formula  space group  method  remark  E_form [eV/atom]
orthorhombic Au₂Sn₂Te₃  Cmce, #64  BEEF-vdW  doubtful: it includes the strain energy of another functional's geometry  -0.1